Simulation summary

Calculations on Mg in dilute solid solution in Co6GeB2 (space group Immm) with DFT (r2SCAN) yield a heat of solution of Mg on Ge's site of 0.81 eV, a heat of solution of Mg on Ge's site at saturation of 1.23 eV and a change of volume by one atom of Mg on Ge's site of 1.7 Å³.